[HSE] CsSb4O6Br (space group P6/mmm): theoretical direct band gap = 4.00 eV, theoretical SOC-corrected band gap = 3.74 eV, theoretical direct band gap with SOC = 3.90 eV